Crystal; Case; Method; Shortest nonbonded distance from adsorbate Zr to surface H [Å]; Largest change in Zr-N bond length on adsorption [Å]
Zr(NEtMe)4 adsorbed on Si(100)-(2×1), with one H on each dimer atom; coverage 0.42 per nm², intact; r²SCAN+rVV10; 3.24; 0.012